compound	system	method	remark	substrate workfunction (WF) before SAM deposition [eV]
clean Cu(111)	ordered monolayer of the phosphonic acid C12H24F3O3P (R-PO(OH)2 → RPO3H* + ½ H2, R = 12,12,12-trifluorododecyl), Γ = 3.64 molecules nm⁻², 1/cell	optB88-vdW on rev-vdW-DF2 geometries	not checked against measurements; noisy by about 0.05 eV	5.08